Simulation summary

Compound, System, Functional, Remark, Result
amorphous oxide of Ga and Zn in the atomic ratio 1:2, "Zn atom (bonded to 5 O; 3.58 Å from the defect) at an O vacancy holding one H (charge +1; as H on metal; the missing O was bonded to 1 Ga and 3 Zn; nearest metals Ga at 1.8 Å, Zn at 2.3 Å, Zn at 2.4 Å, Zn at 2.5 Å and Zn at 3.6 Å)", HSE06 on r2SCAN geometries, such values missed their lab check; a learned potential made the glass, ⁶⁷Zn quadrupole coupling constant (C_Q) 13.8 MHz
non-crystalline In–Ga–Zn oxide with [In]:[Ga]:[Zn] = 5:1:6, "Zn atom (bonded to 4 O; 3.24 Å from the defect) at an O vacancy (charge +2; the missing O was bonded to 2 In and 1 Ga; nearest metals Ga at 1.8 Å, In at 2.4 Å, In at 2.6 Å, Zn at 3.2 Å and In at 3.5 Å)", LAK on r2SCAN geometries, such values missed their lab check; a learned potential made the glass, ⁶⁷Zn quadrupole coupling constant (C_Q) 30.2 MHz
amorphous In-Zn oxide (In:Zn = 1:3), "Zn atom (bonded to 4 O; 2.92 Å from the defect) at an O vacancy with one H 3.2 Å away (charge -1; as H on metal; the missing O was bonded to 4 Zn; the metals nearest to the vacant site are Zn at 1.5 Å, Zn at 1.6 Å, Zn at 2.0 Å, Zn at 2.7 Å and Zn at 3.2 Å)", LAK on r2SCAN geometries, "such values missed their lab check; a learned potential made the glass; it may ionize in a larger cell; metals trap two of the electrons, and in HSE06 such forms are almost never as stable as charge +1", ⁶⁷Zn quadrupole coupling constant (C_Q) 17.7 MHz
amorphous oxide of In and Zn in the atomic ratio 1:2, "Zn atom (bonded to 4 O and 1 H; to 4 O without the defect; 2.09 Å from the defect) at interstitial H (charge -1; as H on metal; nearest metals In at 1.8 Å, Zn at 1.9 Å, Zn at 2.1 Å, In at 2.9 Å and In at 2.9 Å)", LAK on r2SCAN geometries, such values missed their lab check; a learned potential made the glass; usually not the lowest form at this charge, ⁶⁷Zn quadrupole coupling constant (C_Q) -14.6 MHz
melt-quenched amorphous InGaZnO4 (quench rate 3 K/ps), "Zn atom (bonded to 4 O; 3.70 Å from the defect) at an O vacancy holding two H (charge +2; as one H on metal and a hydroxyl; the missing O was bonded to 2 In and 2 Zn; nearest metals In at 2.1 Å, In at 2.1 Å, Zn at 2.2 Å, Zn at 2.5 Å and Ga at 3.4 Å)", HSE06 on r2SCAN geometries, such values missed their lab check; a learned potential made the glass, ⁶⁷Zn quadrupole coupling constant (C_Q) -26.6 MHz
amorphous oxide of In and Zn in the atomic ratio 5:1, "Zn atom (bonded to 4 O at 1.84 to 2.05 Å), quenched structure 4, no defects", HSE06 on r2SCAN geometries, such values missed their lab check; a learned potential made the glass, ⁶⁷Zn quadrupole coupling constant (C_Q) -27.2 MHz
amorphous oxide of In and Zn in the atomic ratio 1:5, "Zn atom (bonded to 4 O; 2.64 Å from the defect) at an O vacancy (charge +2; the missing O was bonded to 2 In and 2 Zn; nearest metals In at 2.4 Å, In at 2.5 Å, Zn at 2.6 Å, Zn at 2.6 Å and Zn at 3.4 Å)", DFT (r2SCAN), "such values missed their lab check; a learned potential made the glass; the sign means little, as η is near 1", ⁶⁷Zn quadrupole coupling constant (C_Q) 25.6 MHz; EFG asymmetry parameter η 0.91
non-crystalline In–Ga–Zn oxide with [In]:[Ga]:[Zn] = 3:1:1, "Zn atom (bonded to 6 O; 3.56 Å from the defect) at an O vacancy (charge +2; the missing O was bonded to 2 In and 2 Zn; nearest metals Zn at 2.2 Å, In at 2.5 Å, Zn at 2.6 Å, In at 2.7 Å and Zn at 3.6 Å)", HSE06 on r2SCAN geometries, such values missed their lab check; a learned potential made the glass, ⁶⁷Zn quadrupole coupling constant (C_Q) 15.0 MHz
amorphous oxide of Ga and Zn in the atomic ratio 1:5, "Zn atom (bonded to 4 O at 1.94 to 2.03 Å) (the lower in coupling of 2 such), quenched structure 5, no defects", DFT (r2SCAN), such values missed their lab check; a learned potential made the glass, ⁶⁷Zn quadrupole coupling constant (C_Q) 18.3 MHz; EFG asymmetry parameter η 0.50
non-crystalline In–Ga–Zn oxide with [In]:[Ga]:[Zn] = 1:1:2, "Zn atom (bonded to 4 O at 1.91 to 2.01 Å), quenched structure 8, no defects", HSE06 on r2SCAN geometries, such values missed their lab check; a learned potential made the glass, ⁶⁷Zn quadrupole coupling constant (C_Q) 43.3 MHz
amorphous oxide of Ga and Zn in the atomic ratio 5:1, "Zn atom (bonded to 4 O; 3.79 Å from the defect) at an O vacancy with one H 2.8 Å away (charge -1; as H on metal; the missing O was bonded to 3 Ga; the metals nearest to the vacant site are Ga at 1.5 Å, Ga at 1.6 Å, Ga at 2.3 Å, Ga at 2.9 Å and Ga at 3.1 Å)", DFT (r2SCAN), such values missed their lab check; a learned potential made the glass; metals trap two of the electrons, ⁶⁷Zn quadrupole coupling constant (C_Q) 13.3 MHz; EFG asymmetry parameter η 0.32
non-crystalline In–Ga–Zn oxide with [In]:[Ga]:[Zn] = 1:2:1, "Zn atom (bonded to 4 O at 1.87 to 2.06 Å), quenched structure 7, no defects", DFT (r2SCAN), such values missed their lab check; a learned potential made the glass, ⁶⁷Zn quadrupole coupling constant (C_Q) -20.2 MHz; EFG asymmetry parameter η 0.78
amorphous oxide of Ga and Zn in the atomic ratio 1:1, "Zn atom (bonded to 4 O at 1.92 to 1.99 Å), quenched structure 5, no defects", DFT (r2SCAN), such values missed their lab check; a learned potential made the glass, ⁶⁷Zn quadrupole coupling constant (C_Q) 20.2 MHz; EFG asymmetry parameter η 0.81
amorphous oxide of In and Zn in the atomic ratio 2:1, "Zn atom (bonded to 4 O; 3.79 Å from the defect) at interstitial H (charge -1; as H on metal; nearest metals In at 1.8 Å, In at 2.1 Å, In at 2.4 Å, Zn at 3.0 Å and Zn at 3.1 Å)", LAK on r2SCAN geometries, such values missed their lab check; a learned potential made the glass; usually not the lowest form at this charge, ⁶⁷Zn quadrupole coupling constant (C_Q) 23.5 MHz
non-crystalline In–Ga–Zn oxide with [In]:[Ga]:[Zn] = 2:1:3, "Zn atom (bonded to 4 O; 2.32 Å from the defect) at interstitial H (charge -1; as a hydroxyl; nearest metals Zn at 2.3 Å, In at 2.5 Å, Zn at 2.6 Å, In at 2.8 Å and In at 2.8 Å)", DFT (r2SCAN), "such values missed their lab check; a learned potential made the glass; it may ionize in a larger cell; metals trap two of the electrons, and in HSE06 such forms are almost never as stable as charge +1", ⁶⁷Zn quadrupole coupling constant (C_Q) -19.9 MHz; EFG asymmetry parameter η 0.67
non-crystalline In–Ga–Zn oxide with [In]:[Ga]:[Zn] = 2:1:2, "Zn atom (bonded to 4 O; 3.63 Å from the defect) at an O vacancy (charge +2; the missing O was bonded to 1 In, 1 Ga and 1 Zn; nearest metals Ga at 1.9 Å, Zn at 2.0 Å, In at 2.6 Å, Ga at 3.3 Å and Ga at 3.3 Å)", DFT (r2SCAN), such values missed their lab check; a learned potential made the glass; includes a lasting rearrangement of the glass, ⁶⁷Zn quadrupole coupling constant (C_Q) 24.8 MHz; EFG asymmetry parameter η 0.78
non-crystalline In–Ga–Zn oxide with [In]:[Ga]:[Zn] = 1:1:4, "Zn atom (bonded to 4 O; 3.63 Å from the defect) at an O vacancy holding one H (charge +1; as H on metal; the missing O was bonded to 1 In and 3 Zn; nearest metals Zn at 1.8 Å, Zn at 1.8 Å, Zn at 2.0 Å, In at 2.4 Å and Ga at 3.6 Å)", HSE06 on r2SCAN geometries, such values missed their lab check; a learned potential made the glass, ⁶⁷Zn quadrupole coupling constant (C_Q) 16.9 MHz
amorphous In-Ga-Zn oxide (In:Ga:Zn = 1:3:2), "Zn atom (bonded to 4 O; to 5 O without the defect; 2.27 Å from the defect) at an O vacancy (charge 0; the missing O was bonded to 2 Ga and 2 Zn; nearest metals Zn at 1.5 Å, Ga at 1.5 Å, Zn at 2.3 Å, Ga at 2.3 Å and Ga at 3.5 Å)", LAK on r2SCAN geometries, "such values missed their lab check; a learned potential made the glass; the sign means little, as η is near 1", ⁶⁷Zn quadrupole coupling constant (C_Q) -17.2 MHz
non-crystalline In–Ga–Zn oxide with [In]:[Ga]:[Zn] = 3:2:1, "Zn atom (bonded to 4 O and 1 H; to 4 O without the defect; 1.82 Å from the defect) at interstitial H (charge -1; as H on metal; nearest metals Ga at 1.6 Å, Zn at 1.8 Å, Ga at 2.9 Å, Ga at 3.2 Å and In at 3.4 Å)", DFT (r2SCAN), such values missed their lab check; a learned potential made the glass; usually not the lowest form at this charge, ⁶⁷Zn quadrupole coupling constant (C_Q) 7.5 MHz; EFG asymmetry parameter η 0.88
non-crystalline In–Ga–Zn oxide with [In]:[Ga]:[Zn] = 5:1:3, "Zn atom (bonded to 4 O; 2.05 Å from the defect) at an O vacancy (charge +2; the missing O was bonded to 1 In, 1 Ga and 1 Zn; nearest metals Ga at 1.8 Å, Zn at 2.1 Å, In at 2.4 Å, Zn at 3.3 Å and In at 3.4 Å)", HSE06 on r2SCAN geometries, such values missed their lab check; a learned potential made the glass, ⁶⁷Zn quadrupole coupling constant (C_Q) 45.4 MHz
amorphous In-Ga-Zn oxide (In:Ga:Zn = 1:4:1), "Zn atom (bonded to 4 O at 1.85 to 2.10 Å), defect-free, quenched sample 3", HSE06 on r2SCAN geometries, such values missed their lab check; a learned potential made the glass, ⁶⁷Zn quadrupole coupling constant (C_Q) -35.4 MHz
amorphous oxide of In and Zn in the atomic ratio 1:1, "Zn atom (bonded to 4 O at 1.88 to 2.11 Å), quenched structure 7, no defects", HSE06 on r2SCAN geometries, such values missed their lab check; a learned potential made the glass, ⁶⁷Zn quadrupole coupling constant (C_Q) -27.8 MHz
amorphous In-Ga-Zn oxide (In:Ga:Zn = 4:2:3), "Zn atom (bonded to 4 O; to 5 O without the defect; 2.06 Å from the defect) at an O vacancy (charge 0; the missing O was bonded to 2 In and 2 Zn; nearest metals Zn at 1.8 Å, In at 1.9 Å, Zn at 2.1 Å, In at 2.4 Å and Ga at 3.4 Å)", DFT (r2SCAN), such values missed their lab check; a learned potential made the glass, ⁶⁷Zn quadrupole coupling constant (C_Q) 24.5 MHz; EFG asymmetry parameter η 0.22
amorphous oxide of Ga and Zn in the atomic ratio 2:1, "Zn atom (bonded to 4 O; 3.55 Å from the defect) at an O vacancy with one H 2.8 Å away (charge -1; as H on metal; the missing O was bonded to 2 Ga and 1 Zn; the metals nearest to the vacant site are Ga at 1.5 Å, Ga at 1.5 Å, Zn at 2.6 Å, Ga at 3.5 Å and Zn at 3.5 Å)", LAK on r2SCAN geometries, such values missed their lab check; a learned potential made the glass; metals trap two of the electrons, ⁶⁷Zn quadrupole coupling constant (C_Q) 7.7 MHz
non-crystalline In–Ga–Zn oxide with [In]:[Ga]:[Zn] = 4:1:1, "Zn atom (bonded to 4 O; 3.83 Å from the defect) at an O vacancy (charge 0; the missing O was bonded to 4 In; nearest metals In at 1.6 Å, In at 1.9 Å, In at 2.0 Å, In at 2.7 Å and In at 3.6 Å)", DFT (r2SCAN), such values missed their lab check; a learned potential made the glass, ⁶⁷Zn quadrupole coupling constant (C_Q) -15.5 MHz; EFG asymmetry parameter η 0.17
non-crystalline In–Ga–Zn oxide with [In]:[Ga]:[Zn] = 1:3:6, "Zn atom (bonded to 4 O at 1.96 to 2.02 Å), quenched structure 5, no defects", HSE06 on r2SCAN geometries, such values missed their lab check; a learned potential made the glass, ⁶⁷Zn quadrupole coupling constant (C_Q) 6.1 MHz